θ-Al2O3 in C2/m, (001) surface, 10.9 Å film / PBE+D3 / electron affinity 4.01 eV [measured: Al2O3 (amorphous): electron affinity 3 eV]
GeScBiTe4 in I-4m2 / r2SCAN+SOC / volume 31.9 Å³ per atom
rock-salt ZrN in Fm-3m, (001) surface, 9.1 Å film / PET-OMat-S (machine-learned potential) / surface energy 1.16 J/m²
Ga3PAs2 in Imm2, neutral phosphorus self-interstitial, 30-atom cell / PBEsol+D3(BJ) (remark: doubtful) / net spin moment of the cell 0.253 μB / largest spin moment on one atom 0.029 μB
TaWSe4 in P-6m2, neutral Se vacancy (next to 3 Ta), 24-atom cell / PBE+D3(BJ) (remark: doubtful) / density of states within about 0.4 eV of the Fermi level 0.347 states/eV per atom
InGaAlP3 in P3m1, neutral Ga-on-P antisite (next to 1 Al and 3 Ga), 24-atom cell / PBEsol / mean outward shift of the defect site's first shell of neighbours 0.088 Å / largest shift of a host atom 0.130 Å
cobalt nickel silicide Co2Ni3Si10 in C2/m, neutral silicon self-interstitial, 45-atom cell / PBE (remark: doubtful: the result may have an error that comes from the set-up or the analysis) / largest shift of a host atom 2.671 Å
α-tin monoxide / PBEsol / density of states within about 0.4 eV of the Fermi level 0.048 states/eV per atom
InGaSe2 in P-3m1, Fe substituting for Ga, under -1.2% of biaxial strain in the (0001) plane, 12.5% Fe / vdW-DF-cx (remark: doubtful) / net spin moment of the cell 3 μB / largest spin moment on one atom 2.847 μB
iron cobalt silicide FeCoSi4 in R-3m, (11-20) face, 5.7 Å film / PBEsol (remark: doubtful) / surface energy 1.85 J/m²
hexagonal close-packed lutetium / r2SCAN+D3(BJ) / density of states within about 0.2 eV of the Fermi level 1.552 states/eV per atom / mean Fermi velocity 3.238 10⁵ m/s
Ag3Cl2Br(100) surface in Immm, 6.0 Å film / PBE / mean distance to the nearest neighbour 2.745 Å / distance between the film's outermost nuclei 4.174 Å / shortest distance between two atoms 2.680 Å
Sn2Cu2AgAu2Pd in Pm / PET-OMAD-S (machine-learned potential) / transverse speed of sound in a polycrystal 1.488 km/s / elastic Debye temperature 196.7 K
indium aluminum oxide InAlO3 in P63/mmc, neutral missing indium atom, 30-atom cell, from the pure elements / PBE+D3(BJ) (remark: doubtful: it includes the strain energy of another functional's geometry) / formation energy 8.76 eV
zirconium tantalum carbide ZrTa2C3 in Immm, (001) face, 19.3 Å film / SevenNet-l3i5 (machine-learned potential) / surface energy 2.95 J/m²
calcium cadmium fluoride CaCdF4 in Pmmn / PET-MAD-S 1.6 (machine-learned potential) / lowest optical phonon at the zone centre (negative if imaginary) 94.77 cm⁻¹
Sc-Ni-In compound Sc2Ni2In in P4/mbm / PBE (remark: doubtful: the average over energy may be far from the value at the Fermi level itself, and can even change the other way) / density of states within about 0.4 eV of the Fermi level 0.737 states/eV per atom
platinum nickel silicide Pt3NiSi4 in P21/m, (010) face, 5.3 Å film / PBEsol / work function 4.77 eV
TiMoN in Imma, (110) surface, 4.5 Å film / PET-OMat-S (machine-learned potential) / surface energy 2.50 J/m²
Sc-Li-Sn compound ScLiSn in F-43m, neutral missing scandium atom, 24-atom cell, from the pure elements / MS2 (remark: doubtful: it includes the strain energy of another functional's geometry) / formation energy 0.77 eV
titanium dioxide(001) surface in Pnma, 4.5 Å film / LDA+U / electron affinity 4.01 eV [measured: TiO2 (rutile, P42/mnm): electron affinity 3.9 eV (approximate)]
titanium platinum silicide TiPtSi2 in Pmn21, (100) face, 4.0 Å film / LDA / work function 4.90 eV
β-Ga2O3 in C2/m, (100) surface, 17.9 Å film / PBE / ionization potential 7.16 eV
rocksalt calcium sulfide / PBEsol / longitudinal speed of sound in a polycrystal 6.621 km/s / transverse speed of sound in a polycrystal 3.964 km/s / elastic Debye temperature 463.8 K
Pt4SSe7, vanadium incorporated on the platinum sublattice (site 1 of 3) in a sheet, 1 in 8 / PBE (remark: doubtful) / ionization potential 5.14 eV
Li4SrN2 in I41/amd, (110) surface, 5.4 Å film / HSE06+D3(BJ) (remark: doubtful: the step to a band edge, which was taken from another method's bands, may not hold here) / theoretical band gap 0.15 eV
InAl2AsBi2 in Cm, (010) surface, 4.5 Å film / r²SCAN / surface energy 0.39 J/m²
Y-Cd compound YCd2 in P6/mmm, (11-20) face, 5.0 Å film / PBE / density of states within about 0.2 eV of the Fermi level 1.233 states/eV per atom
delta-tungsten mononitride in P-6m2, niobium incorporated on the tungsten sublattice, 1 in 18 / LDA / density of states within about 0.4 eV of the Fermi level 0.510 states/eV per atom
InCu3O2 in R-3m, (0001) surface, 13.0 Å film / PBE+D3 / electron affinity 4.07 eV
scandium gallium aluminum oxide ScGa2AlO6 in Cm, neutral missing gallium atom (site 1 of 2), 30-atom cell / PBEsol (remark: doubtful) / net spin moment of the cell 2.997 μB / largest spin moment on one atom 0.607 μB
diamond-cubic Ge in Fd-3m, (111) surface, 9.8 Å film, hydrogen-capped / PBEsol / surface energy relative to the bulk and H2 molecules 0.311 J/m²